Computed values

monoclinic ZrO2, complex of the O vacancy and an Y-on-Zr substitution, charge 0, spin 1/2, on the O site with 3 Zr at a mean 2.09 Å, about C1 symmetry, nucleus: Zr with 6 O at 2.05 to 2.27 Å, 3.49 Å from the atom with the most spin; r2SCAN on HSE06 geometries (remark: not checked against measurements); ⁹¹Zr quadrupole coupling constant CQ: -45.6 MHz
ordered Hf0.5Zr0.5O2 (Pc), complex of the O vacancy and a W-on-Hf substitution, polar orthorhombic phase, Hf and Zr in alternate (001) planes, charge +1, spin 1/2, on the O site with 2 Hf and 2 Zr at a mean 2.19 Å, about C1 symmetry, nucleus: Zr with 6 O at 2.03 to 2.34 Å, 3.35 Å from the atom with the most spin; PBEsol on HSE06 geometries (remark: not checked against measurements; the sign means little, as η is near 1); ⁹¹Zr quadrupole coupling constant CQ: -26.0 MHz